PET-OMat-S+D3(BJ) (machine-learned potential) gives a sheet of ordered ZrNCl0.5Br0.5 (space group R3m) (1-layer slab) a cleaving energy of 0.30 J/m².